First-principles data

We ran HSE06 ΔSCF on r2SCAN+rVV10 geometries on a C atom (in C2H6N; bonded to 3 H and N; one of 2 alike) of the adsorbed product of the step SiMe3(NMe2) → SiMe3* + NMe2* on clean β-Ga2O3(010) surface (surface coverage 0.73 nm⁻²) (remark: its lab check passed, but had no case like this; the surface is metastable, as it has a lower form; the product may have lower forms) and found that its core-level C 1s binding energy (from the vacuum level of the adsorbate-free surface, calibrated to one measured line) is 291.12 eV. We ran r2SCAN ΔSCF on r2SCAN+rVV10 geometries on a C atom (bonded to 2 O, and to N of the surface) of intact adsorbed CO2 on bare AlN (10-10) substrate (surface coverage 1.08 nm⁻²) (remark: its lab check passed, but had no case like this; less sure, as electrons probably drifted into a level that the hole pulls down) and found that its core-level C 1s binding energy (from the vacuum level of the adsorbate-free surface, calibrated to one measured line) is 294.20 eV. We ran r2SCAN ΔSCF on r2SCAN+rVV10 geometries on a C atom (bonded to H, N and 2 C; one of 2 alike) of intact adsorbed SiH3(NiPr2) on uncovered (111) face of copper (surface coverage 1.14 nm⁻²) (remark: its lab check passed, but had no case like this; at best metastable, as a reacted form is lower; the hole is probably overscreened in this small cell) and found that its core-level C 1s binding energy (from the Fermi level, calibrated to one measured line) is 285.68 eV. We ran r2SCAN ΔSCF on r2SCAN+rVV10 geometries on a C atom (bonded to 3 C and Y; one of 3 alike) of gaseous tris(ethylcyclopentadienyl)yttrium (Y(EtCp)3) (isolated molecule) (remark: its lab check passed, but lacked some of these elements) and found that its core-level C 1s binding energy (from the vacuum level, calibrated to one measured line) is 289.53 eV, its core-level C 1s binding-energy shift (relative to C bonded to 4 H in gaseous CH4) is -1.31 eV, its initial-state part of the C 1s shift (relative to C bonded to 4 H in gaseous CH4) is 0.59 eV and its final-state (screening) part of the C 1s shift (relative to C bonded to 4 H in gaseous CH4) is -1.90 eV. We ran HSE06 ΔSCF on r2SCAN+rVV10 geometries on a C atom (in C2F3O2; bonded to 3 F and C) of reacted CF3COOH (split into C2F3O2 (on Zr) and H (on O)) on hydroxylated monoclinic ZrO2(-111), with 4.5 bridging OH per nm² (coverage 0.75 per nm²) (remark: its lab check passed, but had no case like this; other products may be lower; less sure, as electrons probably drifted into a level that the hole pulls down) and found that its core-level C 1s binding energy (from the vacuum level of the adsorbate-free surface, calibrated to one measured line) is 297.79 eV. We ran PBEsol ΔSCF on r2SCAN+rVV10 geometries on a C atom (in COS; bonded to O and S, and to Si of the surface) of reacted COS (inserted into a surface Si-Si bond) on H-covered Si(100)-p(2×1) with all dimers doubly occupied (one H per dimer Si) (surface coverage 0.85 nm⁻²) (remark: its lab check passed, but had no case like this; other products may be lower; less sure, as electrons probably drifted into a level that the hole pulls down) and found that its core-level C 1s binding energy (from the vacuum level of the adsorbate-free surface, calibrated to one measured line) is 291.15 eV. We ran PBEsol ΔSCF on r2SCAN+rVV10 geometries on a C atom (bonded to 2 H, C and Si) of gaseous trichloro(propyl)silane (Si(nPr)Cl3) (gas phase, single molecule) and found that its core-level C 1s binding energy (from the vacuum level, calibrated to one measured line) is 290.70 eV and its core-level C 1s binding-energy shift (relative to C bonded to 4 H in gaseous CH4) is -0.14 eV. We ran r2SCAN ΔSCF on r2SCAN+rVV10 geometries on a C atom (in C2H6N; bonded to 3 H and N; C-N 1.46 Å; one of 2 alike) of reacted Sn(NMe2)4 (split into C4H12N2Sn (with no bond to the surface), C2H6N (on Si) and C3H9N (with CH3 from the slab, with no bond to the surface)) on α-cristobalite SiO2(101) slab terminated by 2.4 Me3SiO and 2.4 OH groups per nm² of surface (surface coverage 0.61 nm⁻²) (remark: its lab check passed, but had no case like this; one of several forms of this termination; other products may be lower) and found that its core-level C 1s binding energy (from the vacuum level of the adsorbate-free surface, calibrated to one measured line) is 290.71 eV. We ran r2SCAN ΔSCF on r2SCAN+rVV10 geometries on a C atom (in C11H24HfN3; bonded to H, 2 C and Hf; one of 5 alike) of reacted HfCp(NMe2)3 (turned into C11H24HfN3 (with H from the slab, on O)) on (001)-oriented anatase TiO2 after surface hydroxylation (4.7 × 10¹⁴ terminal OH groups/cm²) (surface coverage 0.78 nm⁻²) (remark: its lab check passed, but had no case like this; the real surface's full reconstruction is left out; other products may be lower) and found that its core-level C 1s binding energy (from the vacuum level of the adsorbate-free surface, calibrated to one measured line) is 289.77 eV. When a C atom (in C8H24N4Ta; bonded to 3 H and N; one of 7 alike) of reacted Ta(NMe2)5 (split into C8H24N4Ta (on Si and Ti) and C2H6N (on Ti)) on TiSi2(001) (Strukturbericht C54, clean surface) (surface coverage 0.64 nm⁻²) is calculated with r2SCAN ΔSCF on r2SCAN+rVV10 geometries (remark: its lab check passed, but had no case like this; the thin slab distorts; the surface is metastable, as it has a lower form; other products may be lower), the core-level C 1s binding energy (from the Fermi level, calibrated to one measured line) is 285.58 eV. When a C atom (in CHF2; bonded to H and 2 F, and to O of the surface) of reacted CF2 (turned into CH2F2O (with H2O from the slab, with no bond to the surface)) on amorphous Al2O3 with a surface OH density of 7.2 nm⁻² (surface coverage 0.90 nm⁻²) is calculated with PBEsol ΔSCF on r2SCAN+rVV10 geometries (remark: its lab check passed, but had no case like this; one small patch, and a learned potential made the glass; the surface is metastable, as it has a lower form; other products may be lower), the core-level C 1s binding energy (from the vacuum level of the adsorbate-free surface, calibrated to one measured line) is 297.19 eV. When a C atom (bonded to H and 2 C, and to Ni of the surface; one of 4 alike) of intact adsorbed CpH on bare NiAl (110) substrate (surface coverage 1.08 nm⁻²) is calculated with RPBE ΔSCF on r2SCAN+rVV10 geometries (remark: its lab check passed, but had no case like this), the core-level C 1s binding energy (from the Fermi level, calibrated to one measured line) is 284.23 eV.